| Formula | Symmetry | Case | Functional | Remark | Result |
|---|---|---|---|---|---|
| MeOH adsorbed on amorphous SiO2 with 4.1 Si-CH3 per nm² | - | molecular adsorption, coverage 0.69 nm⁻² | ωB97M-V//r2SCAN+rVV10 | not checked against measurements; one small patch, and a learned potential made the glass | adsorption energy (negative if bound) -0.44 eV |
| (CH3)3CNH2 adsorbed on Cu(111) | - | - | optB88-vdW//rev-vdW-DF2 | the same calculation in rev-vdW-DF2 missed its lab check on binding energies | harmonic free energy of adsorption at 10 Pa (200 °C) 0.30 eV; harmonic free energy of adsorption at 10 Pa (300 °C) 0.56 eV; harmonic free energy of adsorption at 10 Pa (400 °C) 0.81 eV |
| cubic diamond (C) | - | Ru$_{C}$, net magnetization 0 μB (q = 0), 1 μB (q = -1) | DD-r2SCAN | - | transition level above valence band (0/-1) 5.07 eV; transition level below conduction band (0/-1) 0.52 eV |
| NiAl | Pm-3m | Ti–C complex, with Ti substituting for Al and C sitting off-center in the Ni vacancy,, CsCl-type structure, 108-site supercell | PBEsol on rescaled r2SCAN geometries | not checked against measurements; the lone C has another site of nearly the same energy; may include binding to the vacancy beside C; only an order of magnitude, with no vibrational entropy | log10 of the equilibrium pairing constant (the pairs' concentration over the product of the lone atoms', all per host atom, in dilute solution at 100 °C) 12.4; log10 of the equilibrium pairing constant (the pairs' concentration over the product of the lone atoms', all per host atom, in dilute solution at 400 °C) 7.3 |
| gaseous IrOCl3 | - | name: trichlorooxoiridium | ωB97M-V//ωB97X-D3(BJ) | - | Cl 3p share of the orbital emptied by vertical ionization 45 %; Ir 5d share of the orbital emptied by vertical ionization 44 %; O 2p share of the orbital emptied by vertical ionization 10 %; root-mean-square radius of the orbital emptied by vertical ionization 1.9 Å |
| pair of neutral Li and Ne atoms in vacuum | - | lowest state found, referenced to the free atoms | scalar-relativistic LDA | not checked against measurements | interaction energy (0.05 Å apart) 6308.5 eV; interaction energy (0.07 Å apart) 4059.0 eV; interaction energy (0.1 Å apart) 2456.2 eV; interaction energy (0.125 Å apart) 1744.3 eV; interaction energy (0.15 Å apart) 1289.1 eV; interaction energy (0.2 Å apart) 759.9 eV |
| a-InGaZnO$_{4}$ obtained at a quenching rate of 3 K ps⁻¹ | - | Ga atom (bonded to 4 O at 1.78 to 1.89 Å), non-defective cell, melt-quench realization 8 | DFT-r2SCAN | such values missed their lab check; a learned potential made the glass | quadrupole coupling C_Q of ⁷¹Ga 16.2 MHz; field-gradient asymmetry η 0.83 |
| SiH$_{3}$Cl on the Ni/Si-terminated (111) facet of NiSi after preadsorption of 1.9 Cp rings per nm² | - | A = 1.54 nm² | optB88-vdW//rev-vdW-DF2 | the same calculation in rev-vdW-DF2 missed its lab check on clean surfaces; an adsorbed state may be short-lived; the clean surface's cell may differ in width | change in adsorption energy from the clean surface (positive if weaker) -0.09 eV |
| cubic Sc2O3 | Ia-3 | Mo on Sc's site, on the 8a site with 6 O neighbours at a mean 2.12 Å, with the pure elements as reservoirs | r2SCAN with HSE06 band edges | not checked against measurements | formation energy with Fermi level in mid gap 5.06 eV; most stable charge with Fermi level in mid gap 1 e |
| Si(100)-(2×1) with H-Si-Si-H surface dimers (one H per dimer atom) | - | reaction Si-H* + Mo(PhEt)2 → Si-Mo(PhEt)(PhEt·H)* (Mo(PhEt)2 = bis(ethylbenzene)molybdenum), supercell area of 1.18 nm² | HSE06-D3(BJ)//r2SCAN+rVV10 | not checked against measurements; a structure isn't fully relaxed | reaction energy (from the separated reactants to the adsorbed products) -0.17 eV |
| β-Si$_{3}$N$_{4}$(0001) (NH$_{2}$: 6.0 nm⁻², NH: 6.0 nm⁻²) | - | band of the rock of NH2 bonded to Si (9 modes per cell), simulation cell of 1.5 nm² | rev-vdW-DF2 | not checked against measurements | infrared intensity (per cell, field normal to the surface) 0.1 km/mol |
| Pca2_1 Hf$_{0.5}$Zr$_{0.5}$O$_{2}$ (110) slab in vacuum (4 cation layers) | - | polar axis along c, alternating Hf and Zr planes, clean surfaces | LDA on r2SCAN+rVV10 geometries | not checked against measurements | surface energy (mean of both faces) 1.71 J/m2; energy relative to the bulk monoclinic (P21/c) phase 1025.3 meV per cation; energy of the crystal that it was cut from relative to the bulk monoclinic (P21/c) phase 43.9 meV per cation; magnitude of the difference between its faces' vacuum levels 0.00 eV |
| CuCo2S4 | Fd-3m | r2SCAN structure | PBEsol + Boltzmann transport with a constant mean free path | not checked against measurements | transverse orbital magnetoresistance Δρ/ρ (averaged over three axes, with field times mean free path at 100 T nm) 1.2 %; transverse orbital magnetoresistance Δρ/ρ (averaged over three axes, with field times mean free path at 1000 T nm) 36 %; longitudinal orbital magnetoresistance Δρ/ρ (averaged over three axes, with field times mean free path at 100 T nm) 0.54 %; longitudinal orbital magnetoresistance Δρ/ρ (averaged over three axes, with field times mean free path at 1000 T nm) 10 % |
| monoclinic HfO2 | P21/c | Br on O's site, on the O site with 3 Hf neighbours at a mean 2.08 Å, net spin 0 μB at charge +3 and 1 μB at charge +2 | HSE06 + one-dimensional multiphonon theory | it has rearranged away from the named sites; a lower electronic state was found; one charge is never the lowest (negative U); the host also self-traps holes; the repulsion is overstated; such values missed their lab check badly, and real capture can be far faster | direct multiphonon capture cross-section at 300 K (hole capture at charge +2) 1.8e-21 cm²; direct multiphonon capture cross-section at 150 K (hole capture at charge +2) 1.3e-24 cm²; direct multiphonon capture cross-section at 450 K (hole capture at charge +2) 4.3e-20 cm²; direct multiphonon capture coefficient at 300 K (hole capture at charge +2) 1.2e-14 cm³/s; activation energy of the capture cross-section near 300 K (hole capture at charge +2) 0.23 eV |
| c-In$_{2}$O$_{3}$ | - | (Al$_{In}$–C$_{O}$) defect complex, C1-symmetric defect with net charge +4 | RPBE at r2SCAN's lattice | further local modes may be missing | mean distance from C to 2 O neighbours (for the defect's C) 1.287 Å; mean distance from Al to 3 O neighbours (for the defect's Al) 1.776 Å |
| HfF4(100) with one added HfF4 unit | - | ligand transfer F* + Si(CH3)4 → CH3* + SiF(CH3)3, which hands CH3 to the added Hf atom (originally bonded to 6 F), 1.52 nm² cell | HSE06-D3(BJ)//r2SCAN+rVV10 | r2SCAN+rVV10 missed its lab check on barriers | activation barrier (from the adsorbed state) 1.58 eV; transition-state energy (relative to the separated reactants) 1.09 eV; reverse barrier (from the adsorbed products) 1.35 eV; overall barrier (largest rise from any state to a later one, desorption included) 1.58 eV |